With r2SCAN, we obtain for Sc incorporated on the Ti sublattice (Sc$_\text{Ti}$) (site 1 of 2) in Ti$_{2}$Si$_{3}$C$_{5}$ (space group P3m1, No. 156) (site fraction 1/6) a substitution energy E$_{sub}$ of 1.6 eV.

Calculations on Ga incorporated on the Zn sublattice (Ga$_\text{Zn}$) (next to 4 S) in Zn$_{5}$S$_{3}$Se$_{2}$ (space group I$\bar{4}$m2, No. 119) (site fraction 1/25) with r²SCAN+D3(BJ)-ATM (remark: doubtful: it includes the strain energy of another functional's geometry) yield a substitution energy E$_{sub}$ of 1.8 eV.

With PET-OMAD-S (machine-learned potential), we obtain for Rb incorporated on the Cs sublattice (Rb$_\text{Cs}$) in K$_{3}$CsCl$_{4}$ (space group C2/m, No. 12) (site fraction 1/4) a substitution energy E$_{sub}$ of 0.0 eV.

With r²SCAN+SOC, we obtain for In substituting for Sn (site 1 of 2) in Sn2Si3C2Ge3 (space group P1) (1 in 6) (remark: doubtful: it includes the strain energy of another functional's geometry) a substitution energy E$_{sub}$ of -0.2 eV.

Calculations on Cl incorporated on the Se sublattice (Cl$_\text{Se}$) (site 1 of 2) in Zn$_{3}$S$_{2}$Se (space group P3m1, No. 156) (site fraction 1/8) with PBE yield a substitution energy E$_{sub}$ of 1.2 eV.

With RPBE, we obtain for Hf incorporated on the La sublattice (Hf$_\text{La}$) (5-fold site) in BiLa$_{2}$ (space group I4/mmm, No. 139) (site fraction 1/20) (remark: doubtful: it includes the strain energy of another functional's geometry) a substitution energy E$_{sub}$ of 2.3 eV.

Calculations on V substituting for W in WMoS4 (space group P-6m2) (1 in 4) with PBE+D3(BJ) yield a substitution energy E$_{sub}$ of -0.1 eV.

With rev-vdW-DF2, we obtain for As incorporated on the Ge sublattice (As$_\text{Ge}$) in PbGe (space group F$\bar{4}$3m, No. 216) (site fraction 1/16) a substitution energy E$_{sub}$ of -0.2 eV.

Calculations on N incorporated on the O sublattice (N$_\text{O}$) in anatase TiO$_{2}$ (1-in-20 doping, with +2.4% equibiaxial strain parallel to (001)) with PBE yield a substitution energy E$_{sub}$ of 4.9 eV.

With MACE-MPA-0 (machine-learned potential), we obtain for Cd incorporated on the Al sublattice (Cd$_\text{Al}$) in AlSc$_{2}$N$_{3}$ (space group P$\bar{3}$m1, No. 164) (site fraction 1/4) a substitution energy E$_{sub}$ of 4.9 eV.

Calculations on Li incorporated on the Zn sublattice (Li$_\text{Zn}$) (site 2 of 3) in Zn$_{3}$CdO$_{4}$ (space group R3m, No. 160) (site fraction 1/12) with PBE+D3(BJ) yield a substitution energy E$_{sub}$ of 0.5 eV.

Calculations on Cl substituting for C in Ti4C3N (space group Pm-3m) (1 in 12) with PET-OMAD-S (machine-learned potential) yield a substitution energy E$_{sub}$ of 0.7 eV.

Calculations on P incorporated on the S sublattice (P$_\text{S}$) in a sheet of MoS$_{2}$ (site fraction 1/24) with PBEsol yield a substitution energy E$_{sub}$ of 2.1 eV.

With PBE, we obtain for Ti substituting for Ga in Ag2InGaTe4 (space group I-4) (1 in 5) (remark: doubtful: it includes the strain energy of another functional's geometry) a substitution energy E$_{sub}$ of 0.0 eV.

Calculations on N incorporated on the C sublattice (N$_\text{C}$) (next to 4 Si) in WSiC$_{2}$ (space group P3m1, No. 156) (site fraction 1/16) with r2SCAN yield a substitution energy E$_{sub}$ of -1.3 eV.

With rev-vdW-DF2, we obtain for Br incorporated on the Se sublattice (Br$_\text{Se}$) (site 2 of 3) in PtSeTe (space group Cm, No. 8) (site fraction 1/9) (remark: doubtful: it includes the strain energy of another functional's geometry) a substitution energy E$_{sub}$ of 0.2 eV.

With PET-OMat-S (machine-learned potential), we obtain for Ca incorporated on the K sublattice (Ca$_\text{K}$) (10-fold site) in CdK$_{4}$As$_{2}$ (space group R$\bar{3}$m, No. 166) (site fraction 1/16) a substitution energy E$_{sub}$ of -0.5 eV.

With r2SCAN, we obtain for Mo substituting for V in ZnV2O6 (space group C2) (1 in 8) (remark: doubtful: it includes the strain energy of another functional's geometry) a substitution energy E$_{sub}$ of 2.0 eV.

Calculations on Se substituting for Cl in ZrPCl (space group P3m1) (under +2.4% of biaxial strain in the (0001) plane, 1 in 9) with MACE-MPA-0 (machine-learned potential) (remark: doubtful: it includes the strain energy of another functional's geometry) yield a substitution energy E$_{sub}$ of 1.1 eV.

With rev-vdW-DF2, we obtain for Li incorporated on the Zn sublattice (Li$_\text{Zn}$) in kesterite-type ZnCu$_{2}$GeTe$_{4}$ (site fraction 1/5) (remark: doubtful) a substitution energy E$_{sub}$ of -0.5 eV.

With LDA, we obtain for Si incorporated on the P sublattice (Si$_\text{P}$) (site 1 of 2) in Ga$_{2}$InAl$_{3}$P$_{3}$As$_{3}$ (space group Cm, No. 8) (site fraction 1/9) (remark: doubtful: it includes the strain energy of another functional's geometry) a substitution energy E$_{sub}$ of 1.9 eV.

With r²SCAN+rVV10, we obtain for I substituting for Cl in K2O6BrCl (space group R3m) (1 in 4) a substitution energy E$_{sub}$ of -1.3 eV.

With PBE, we obtain for S incorporated on the C sublattice (S$_\text{C}$) in W$_{3}$Ta$_{2}$CN$_{4}$ (space group P$\bar{6}$m2, No. 187) (site fraction 1/4) (remark: doubtful: it includes the strain energy of another functional's geometry) a substitution energy E$_{sub}$ of 0.9 eV.

With LAK, we obtain for Cd incorporated on the Y sublattice (Cd$_\text{Y}$) (site 1 of 2) in InY$_{3}$N$_{4}$ (space group R$\bar{3}$m, No. 166) (site fraction 1/12) (remark: doubtful: it includes the strain energy of another functional's geometry) a substitution energy E$_{sub}$ of 5.5 eV.

With PET-OMAD-S (machine-learned potential), we obtain for Zn incorporated on the Al sublattice (Zn$_\text{Al}$) (site 2 of 6) in Al$_{3}$GaN$_{4}$ (space group Pm, No. 6) (site fraction 1/12) a substitution energy E$_{sub}$ of 3.8 eV.

Calculations on Ga incorporated on the W sublattice (Ga$_\text{W}$) in TaWSe$_{3}$Te (space group P3m1, No. 156) (site fraction 1/4) with optB88-vdW (remark: doubtful: it includes the strain energy of another functional's geometry) yield a substitution energy E$_{sub}$ of 2.0 eV.

Calculations on Si incorporated on the P sublattice (Si$_\text{P}$) in Ga$_{2}$InPAs$_{2}$ (space group Cm, No. 8) (site fraction 1/5) with PET-MAD-S 1.6 (machine-learned potential) yield a substitution energy E$_{sub}$ of 1.5 eV.

Calculations on Sn substituting for Al (next to 8 Al, 1 Ti and 3 W) in TiWAl6 (space group C2/m) (1 in 18) with BLYP (remark: doubtful: it includes the strain energy of another functional's geometry) yield a substitution energy E$_{sub}$ of 1.9 eV.

With PBE, we obtain for Al substituting for Zn (site 2 of 6) in Zn6S5Se (space group P3m1) (1 in 18) a substitution energy E$_{sub}$ of 0.9 eV.

With PET-OMat-S (machine-learned potential), we obtain for Cl incorporated on the C sublattice (Cl$_\text{C}$) in Zr$_{2}$CS MAX phase (site fraction 1/8) a substitution energy E$_{sub}$ of 2.0 eV.

With PET-OMAD-S (machine-learned potential), we obtain for Ga incorporated on the Pb sublattice (Ga$_\text{Pb}$) in SnNi$_{3}$PbS$_{2}$ (space group R$\bar{3}$m, No. 166) (site fraction 1/4) a substitution energy E$_{sub}$ of -0.4 eV.

With WC, we obtain for Ga incorporated on the Si sublattice (Ga$_\text{Si}$) (site 1 of 4) in SiO$_{2}$ (space group P1, No. 1) (site fraction 1/8) (remark: doubtful: it includes the strain energy of another functional's geometry) a substitution energy E$_{sub}$ of 5.3 eV.